Calculated properties

Task: estimate the PBE0-D3(BJ)//ωB97X-D3(BJ) result for the reaction of SiBr4 with (CH3)3CNH2 to form SiBr3NHC(CH3)3 and HBr in the gas phase.
Answer: reaction enthalpy at 298 K 6.1 kJ/mol